{"compound": "single O adatom on 1L-MoTe2", "method": "rev-vdW-DF2", "remark": "not checked against measurements", "adsorption energy from the free atom (negative if bound) [eV]": -3.055}
{"compound": "H monomer on Ir(110)", "method": "r2SCAN+rVV10", "remark": "not checked against measurements; the program warned about an electronic state; the slab's magnetism may be an artefact", "adsorption energy from the free atom (negative if bound) [eV]": -2.931}
{"compound": "single W adatom on a pseudomorphic Ag bilayer on W(110)", "method": "r2SCAN+rVV10", "remark": "this method missed its lab check on metal adatoms; a lower site may have been missed; the adatom is metastable, as it's lower once it enters or rearranges the surface; the added element's arrangement is assumed", "adsorption energy from the free atom (negative if bound) [eV]": -2.611}
{"compound": "B monomer on bare NiAl(110)", "method": "rev-vdW-DF2", "remark": "not checked against measurements", "adsorption energy from the free atom (negative if bound) [eV]": -5.386}
{"compound": "isolated W adatom on Pt(111) covered with 0.25 ML of C", "method": "RPBE", "remark": "the same calculation in r2SCAN+rVV10 missed its lab check on metal adatoms; the added element's arrangement is assumed", "adsorption energy from the free atom (negative if bound) [eV]": -5.669}
{"compound": "a single Cr adatom on Al(111)", "method": "PBEsol", "remark": "the same calculation in r2SCAN+rVV10 missed its lab check on metal adatoms", "adsorption energy from the free atom (negative if bound) [eV]": -2.277}
{"compound": "single Sb atom adsorbed on TiN(111) with a monolayer of NH in the positions the next N layer would occupy", "method": "rev-vdW-DF2", "remark": "not checked against measurements; it has partly or wholly broken a bond of the surface; an idealized termination", "adsorption energy from the free atom (negative if bound) [eV]": -1.546}
{"compound": "Al on 1L 1T-HfSe2 (one adsorbed atom)", "method": "rev-vdW-DF2", "remark": "the same calculation in r2SCAN+rVV10 missed its lab check on metal adatoms", "adsorption energy from the free atom (negative if bound) [eV]": -2.431}
{"compound": "a single Ni adatom on Rh(111) under 1.5% of biaxial compression", "method": "r2SCAN+rVV10", "remark": "this method missed its lab check on metal adatoms; functionals disagree on its spin; the slab's magnetism may be an artefact", "adsorption energy from the free atom (negative if bound) [eV]": -3.777}
{"compound": "Zr monomer on Ta(110)", "method": "r2SCAN+rVV10", "remark": "this method missed its lab check on metal adatoms", "adsorption energy from the free atom (negative if bound) [eV]": -5.696}
{"compound": "one adsorbed C atom on an V(110) substrate", "method": "r2SCAN+rVV10", "remark": "not checked against measurements; the slab's magnetism may be an artefact", "adsorption energy from the free atom (negative if bound) [eV]": -8.492}
{"compound": "Mo adatom on monolayer WS2, biaxial tensile strain ε = 1.5%, single-adatom limit", "method": "rev-vdW-DF2", "remark": "the same calculation in r2SCAN+rVV10 missed its lab check on metal adatoms; the adatom is metastable, as it's lower once it enters or rearranges the surface; functionals disagree on its spin", "adsorption energy from the free atom (negative if bound) [eV]": -1.307}
{"compound": "Ir monomer on Au(100)", "method": "PBEsol", "remark": "the same calculation in r2SCAN+rVV10 missed its lab check on metal adatoms; the adatom is metastable, as it's lower once it enters or rearranges the surface; functionals disagree on its spin", "adsorption energy from the free atom (negative if bound) [eV]": -5.342}
{"compound": "one Ta adatom on the Mo(110) surface biaxially compressed by 1.5%", "method": "PBEsol", "remark": "the same calculation in r2SCAN+rVV10 missed its lab check on metal adatoms", "adsorption energy from the free atom (negative if bound) [eV]": -7.641}
{"compound": "one tin atom adsorbed on the bare (001) face of β-phase Mo2N", "method": "rev-vdW-DF2", "remark": "the same calculation in r2SCAN+rVV10 missed its lab check on metal adatoms", "adsorption energy from the free atom (negative if bound) [eV]": -4.320}
{"compound": "one Mn adatom on the Ag(111) surface biaxially compressed by 1.5%", "method": "RPBE", "remark": "the same calculation in r2SCAN+rVV10 missed its lab check on metal adatoms", "adsorption energy from the free atom (negative if bound) [eV]": -1.347}